formula & space group & case & method & remark & result \\
\hline
amorphous InGaZnO4 (cooled at 270 K/ps) & - & H atom (of a hydroxyl; nearest O at 0.989 and 1.73 Å; its O has Ga at 1.92 Å (which has 4 O), Zn at 2.17 Å (4 O), In at 2.19 Å (6 O)) at interstitial H (charge +1; as a hydroxyl; nearest metals Ga at 2.4 Å, Zn at 2.6 Å, Ga at 2.6 Å, In at 2.7 Å and In at 2.7 Å) & LAK on r2SCAN geometries & such values missed their lab check, which had only other elements; a learned potential made the glass & C_Q(²H) 0.217 MHz; quadrupolar asymmetry parameter ηQ 0.01 \\
gaseous AsClBr2⁺ & - & doublet, cation of: dibromochloroarsine & ωB97X-D3(BJ) & - & zero-point vibrational energy (ZPVE) 0.096 eV \\
aqueous cleavage of the Si-O bond of Si(OSi(OH)3)2(OH)-OSi(OH)3 (a cluster model of SiO2) by OH⁻ & - & associative pathway, 3 additional explicit waters, etchant concentration 1 mol/L & PBE0-D3(BJ)/SMD//B3LYP-D4 & this method missed its lab check; in ωB97M-V/SMD it lies below a neighboring minimum, so is no barrier from that side & relative Gibbs energy of TS1 (Si-O formation, 25 °C, separated reactants taken as zero) 19.7 kJ mol⁻¹; Gibbs free energy change from the isolated reactants to the second transition state (hydrogen transfer) at 25 °C 8.1 kJ mol⁻¹ \\
Ru(0001) with 1.0 Cl per nm² on its terrace & - & etch step *RuO2 + *Cl → RuO2Cl(g) (the Ru is an adatom, and takes Cl from the terrace), 1.01 nm² cell & rev-vdW-DF2//r2SCAN+rVV10 & not checked against measurements; a structure isn't fully relaxed; its electronic state is in doubt & ΔEr for forming the adsorbed products, before they desorb 0.95 eV \\
the reaction CH2* → CH* + H* on Cu(111) & - & - & harmonic transition-state theory on rev-vdW-DF2 & this method missed its lab check on barriers & log10 k_fwd (s⁻¹) at 200 °C 3.5; log10 k_fwd (s⁻¹) at 300 °C 5.1; log10 k_fwd (s⁻¹) at 400 °C 6.2; log10 of the reverse rate coefficient in s⁻¹ per surface site at 300 °C, for unit coverages of the reacting species 8.7 \\
dehydrated a-SiO2 (1.4 free OH nm⁻², strained and exposed Si) & - & reaction C4H9S* → C4H8 + SH* at a full inhibitor layer of butanethiol (bound by BuSH → C4H9S* + H*; 0.7 per nm²), A = 1.45 nm² per cell & optB88-vdW//r2SCAN+rVV10 & r2SCAN+rVV10 missed its lab check on layers' densities and losses; one patch of a glass that a learned potential made; the slab has a lower form & barrier height 2.31 eV; reaction energy to the adsorbed products 0.79 eV; reaction energy after desorption of the gaseous product 1.39 eV; E_des of the gaseous product 0.60 eV \\
zincblende AlSb & - & Cr in an interstitial position & DD-RSH-CAM & a lower state may be missing; the guest may have taken a host atom's site; spin-orbit coupling matters here, and is left out; a less sure level; may be too deep; less sure for a partly filled d or f shell; a charge may not be stable; this method missed its lab check & transition level ε(0/−1) measured from the VBM 1.75 eV; transition level ε(0/−1) measured down from the CBM 0.04 eV \\
Ca-substituted polar orthorhombic ZrO2 with Ca on 3.12% of cation sites and 1.56% of the O sites vacant to compensate it & - & (111) film, +3% epitaxial strain, one Zr31CaO63 SQS supercell & DFT-PBEsol & not checked against measurements & mean static dielectric constant at fixed strain 33.7; low-frequency dielectric constant along the growth direction at constant strain 34.4; mean high-frequency relative permittivity 5.41; static dielectric constant for E ∥ a (long axis), clamped cell 24.2; clamped static relative permittivity along b 35.5; εcc(0) at fixed strain, c being the polar axis 41.5 \\
sinoite (Si2ON2) & - & Na in an interstitial position & DFT-r2SCAN & this charge state isn't settled & Bader charge of the Na atom in charge state -1 0.86 e; Bader charge of the Na atom in charge state -2 0.88 e \\
gas-phase dissociative electron attachment e⁻ + ZnMe(hfac) → ZnMe + hfac⁻ & - & hfac: hexafluoroacetylacetonato & r2SCAN-D4//ωB97X-D3(BJ) & not checked against measurements & 0 K thermochemical limit for the reaction 0.38 eV \\
a-SiCN:H (39 at.% H, Si36N22C28H54) & - & one Xe atom & PBE0-D3(BJ) on r2SCAN+rVV10 geometries & not checked against measurements; the glass is a bond-switching model & solution energy at the most stable site (relative to the free gas, negative if bound, median of 5 cells) -0.30 eV \\
Cu7Cd4As & Pnnm & r2SCAN structure, axes c < a < b & PBEsol + Boltzmann transport with a constant mean free path & the same calculation in r2SCAN missed its lab check; a component's sign depends on the scattering that is assumed & low-field ordinary Hall constant at 295 K for a field applied along the a direction (positive if hole-like) 0.946 ×10⁻¹⁰ m³/C; ordinary Hall effect (OHE) coefficient in a weak b-axis magnetic field at 295 K (negative for electrons) 0.379 ×10⁻¹⁰ m³/C; ordinary part of the weak-field Hall coefficient at 295 K for H//c (RH < 0 if electron-like) 2.31 ×10⁻¹⁰ m³/C; low-field ordinary Hall constant at 295 K, averaged over field directions (positive if hole-like) 1.21 ×10⁻¹⁰ m³/C \\
two-atom system of uncharged He and Br in free space & - & energetically most favorable electronic state identified & scalar-relativistic r2SCAN & - & energy separation of the two lowest-lying electronic configurations found at an internuclear distance of 2 Å 0.75 eV; energy separation of the two lowest-lying electronic configurations found at an internuclear distance of 2.2 Å 0.41 eV; energy separation of the two lowest-lying electronic configurations found at an internuclear distance of 2.4 Å 0.22 eV; energy separation of the two lowest-lying electronic configurations found at an internuclear distance of 2.6 Å 0.12 eV; energy separation of the two lowest-lying electronic configurations found at an internuclear distance of 2.8 Å 0.06 eV \\
vapor-phase SiH2 insertion into a bond of NbF5 producing Nb(SiH2F)F4 & - & - & ωB97M-V//ωB97X-D3(BJ) & this method missed its lab check on transition metals' reaction enthalpies & heat of reaction ΔH at 298 K -186.2 kJ mol⁻¹; Gibbs free energy of the products relative to the reactants at 100 °C and 1 bar -134.1 kJ mol⁻¹; Gibbs free energy of the products relative to the reactants at 200 °C and 1 bar -119.7 kJ mol⁻¹; Gibbs free energy of the products relative to the reactants at 300 °C and 1 bar -105.4 kJ mol⁻¹; Gibbs free energy of the products relative to the reactants at 400 °C and 1 bar -91.2 kJ mol⁻¹ \\
one I-for-Si substitution 1.9 Å deep in NbSi2(10-12) with Si termination & - & - & rev-vdW-DF2 & metastable, as a structure with a displaced host atom lies over 1 eV lower & perpendicular height of iodine measured from the outermost atoms of the clean surface -1.49 angstrom; I off-centering distance 0.44 angstrom; distance from the iodine atom to its nearest niobium neighbor 2.63 angstrom; distance from the iodine atom to its nearest silicon neighbor 2.81 angstrom; net charge on iodine (Bader partitioning) -0.50 e; maximum relaxation distance of any host atom 1.06 angstrom \\
N on O's site in amorphous In-Ga-Zn oxide (In:Ga:Zn = 1:3:2) & - & at an O site originally bonded to Ga at 1.82 Å, Ga at 1.83 Å, Zn at 1.99 Å & DD-PBE0 & a learned potential made the glass; not checked against measurements, and a related check on crystals missed; one site in one model & ΔE for filling V_O with ½N2 (q = 0 → -1, EF = E_CBM, negative if favorable) -0.69 eV; ΔE for filling V_O with ½N2 (q = +2 → -1, EF = E_CBM, negative if favorable) -3.46 eV \\
gaseous MgMe2⁻ & - & doublet, anion of: dimethylmagnesium & ωB97X-D3(BJ) & the ion is at best metastable & distance from central Mg to ligand C 2.144 angstrom; angle C-Mg-C 128 degrees \\
gaseous AlCl3(NHMe2) & - & name: trichloro(dimethylamine)aluminium & binary-encounter-Bethe (BEB) theory on Hartree-Fock orbitals with an ωB97M-V threshold & not checked against measurements & Maxwellian-averaged ionization rate coefficient at an electron temperature of 2 eV 2.8e-16 m³/s; Maxwellian-averaged ionization rate coefficient at an electron temperature of 3 eV 2.9e-15 m³/s; Maxwellian-averaged ionization rate coefficient at an electron temperature of 5 eV 2.2e-14 m³/s; Maxwellian-averaged ionization rate coefficient at an electron temperature of 10 eV 1.2e-13 m³/s \\
amorphous mixed oxide of indium, gallium and zinc in the atomic proportions 3:1:2 & - & In atom (with a share of the trapped electrons; neighbours O at 2.08, 2.09, 2.14 and 2.14 Å; H at 1.98 Å; nearest metal Zn at 3.11 Å; 1.98 Å from the defect) at an O vacancy holding one H (charge -1; as H on metal; the missing O was bonded to 3 In and 1 Zn; nearest metals In at 1.7 Å, In at 2.1 Å, In at 2.5 Å, In at 2.7 Å and Zn at 3.7 Å) & HSE06 on r2SCAN geometries & such values missed their lab check, which had only other elements; a learned potential made the glass; it may ionize in a larger cell; metals trap two of the electrons, and in HSE06 such forms are almost never as stable as charge +1 & C_Q(¹¹⁵In) -144 MHz; quadrupolar asymmetry parameter ηQ 0.48 \\
gas-phase reaction Zn(OtBu)2 → Zn(OH)(OtBu) + Me2C=CH2 & - & - & ωB97M(2)//PBE0-D3(BJ) & not checked against measurements & heat of reaction at 298 K (ΔH, negative if exothermic) 63.2 kJ mol⁻¹ \\
gaseous BCl(OMe) & - & name: chloro(methoxo)boron & ωB97M-V//ωB97X-D3(BJ) & - & B 2s character of the added electron's orbital in the geometry-optimised anion 42 %; B 2p character of the added electron's orbital in the geometry-optimised anion 29 %; Cl 3p character of the added electron's orbital in the geometry-optimised anion 11 %; O 2p character of the added electron's orbital in the geometry-optimised anion 5 %; excess-electron orbital weight outside the occupied free-atom shells (relaxed anion) 10 %; root-mean-square orbital radius r_rms of the excess electron (relaxed anion) 1.8 angstrom \\
Ir & Fm-3m & randomly distributed C interstitials, 5.8 defects per 100 lattice sites, static lattice, directionally averaged & LDA + Kubo-Greenwood on PBEsol geometries & not checked against measurements; spin-orbit coupling, which is left out, would probably raise it & ρ_res 11.9 μΩ-cm; concentration-normalised residual resistivity of the defects 2.1 μΩ cm per % of sites \\
adlayer of CH3O on the Si-terminated (110) surface of Mo5Si3 & - & in-plane cell area 1.01 nm² & rev-vdW-DF2 & not checked against measurements; the surface itself rearranges; at best metastable in rev-vdW-DF2; may be far too high, as forms that rebuild the surface were set aside & adlayer energy of formation normalized per adsorbate, 13.9 adsorbates per nm², reference gases CH4, H2O and H2 1.24 eV \\
two-atom system of uncharged Br and In in free space & - & pair energy minus the sum of the isolated-atom energies, lowest state found & scalar-relativistic LDA & not checked against measurements & interaction energy at a separation of 2.2 Å -4.098 eV \\
H2O2 adsorption on OH- and H-covered Si(100)-2×1, one OH and one H per dimer, all OH on the same side of the row & - & coverage 0.85 per nm², reacted: split into 2 × OH (on Si), 1 O-O bond opened & RPBE-D3//r2SCAN+rVV10 & not checked against measurements; other products may be lower & reactive adsorption energy from the gas (negative if exothermic) -5.43 eV \\
6-cation-layer free-standing (100) slab of NaCl-type ZnO (Fm-3m) & - & clean slab & r2SCAN+rVV10 & not checked against measurements & layer-averaged cation Bader charge (cation layer 1 from the surface, mean of top and bottom) 1.30 e; layer-averaged cation Bader charge (cation layer 2 from the surface, mean of top and bottom) 1.31 e; layer-averaged cation Bader charge (cation layer 3 from the surface, mean of top and bottom) 1.32 e \\
gas-phase dissociation PH2Et → PH2 + C2H5 & - & - & r2SCAN-D4//ωB97X-D3(BJ) & not checked against measurements & bond dissociation energy at 0 K 2.64 eV \\
gas-phase dissociative electron attachment e⁻ + C6H5I → Ph + I⁻ & - & parent molecule: iodobenzene & r2SCAN-D4//ωB97X-D3(BJ) & not checked against measurements & 0 K thermochemical limit for the reaction -0.29 eV \\
dissociative (e,2e) reaction of gas-phase SiFClBr leading to neutral SiFBr and the Cl⁺ ion & - & - & PBE0-D3(BJ)//ωB97X-D3(BJ) & not checked against measurements & 0 K thermochemical limit for the reaction 15.90 eV \\
V_O filled by two H in amorphous In-Ga-Zn-O, In:Ga:Zn = 4:2:3 & - & EF = CBM, chemical-potential references ½O2, ½H2 & HSE06 (relaxed in HSE06) & a learned potential made the glass; not checked against measurements & formation energy standard deviation among defect sites, charge +2 0.36 eV; formation energy standard deviation among defect sites, charge 0 0.43 eV \\
gas-phase reaction GaH2(CF3) → GaH(CF3) + H & - & - & a collision-limit estimate on ωB97M-V//PBE0-D3(BJ) & not checked against measurements & log10 of an upper bound on the high-pressure rate constant in s⁻¹ at 200 °C -20.5; log10 of an upper bound on the high-pressure rate constant in s⁻¹ at 300 °C -14.0; log10 of an upper bound on the high-pressure rate constant in s⁻¹ at 400 °C -9.4 \\
bare CoSi2(111), ending in a Si-Co-Si trilayer & - & - & rev-vdW-DF2 & - & electron work function 5.3 eV \\